DFT results

| Crystal | Symmetry | Functional | Result |
|---|---|---|---|
| Σ21 (111) twist grain boundary in fcc Rh | - | r²SCAN | shortest Rh-Rh distance 2.45 Å |
| Rh3Si4 | Pnma, #62 | rev-vdW-DF2 | shortest Rh-Rh distance 2.894 Å; shortest Rh-Si distance 2.329 Å; shortest Si-Si distance 2.596 Å |